[r²SCAN] CsRb3Au4 (space group Pmm2): E_form = -0.34 eV atom⁻¹
[HSEsol] Bi2Au3Cs3 (space group R-3m): E_form = -0.41 eV atom⁻¹
[r²SCAN] GeRuO3 (space group Cmc21): E_form = -1.40 eV atom⁻¹
[r²SCAN] Y2Ge (space group Amm2): E_form = -0.75 eV atom⁻¹
[r²SCAN+U] Rh2ScFe3O9 (space group P6_3/mcm): E_form = -1.78 eV atom⁻¹
[r²SCAN] Mo2Sr2O5 (space group C2/m): E_form = -2.48 eV atom⁻¹
[r²SCAN+rVV10] BiNi3N (space group I-4m2): E_form = 0.18 eV atom⁻¹
[r²SCAN+rVV10] Pt3TiSb5 (space group P2_1/c): E_form = -0.56 eV atom⁻¹
[GGA-PBEsol] PdCo2S4 (space group R3m): E_form = -0.49 eV atom⁻¹
[r²SCAN] Bi4Ag2Sr (space group P-3m1): E_form = -0.17 eV atom⁻¹
[r²SCAN+rVV10] ReCu2Cl6 (space group P-31c): E_form = -0.79 eV atom⁻¹
[r²SCAN] OsMn6Tc (space group Amm2): E_form = -0.04 eV atom⁻¹
[r²SCAN+rVV10] BeZnTe2 (space group Pca2_1): E_form = -0.49 eV atom⁻¹
[r²SCAN] Y3CaH6 (space group R-3m): E_form = -0.67 eV atom⁻¹
[r²SCAN] NbSiO4 (space group P2_1): E_form = -2.86 eV atom⁻¹
[r²SCAN] Zr2SiO6 (space group P42/mnm): E_form = -3.31 eV atom⁻¹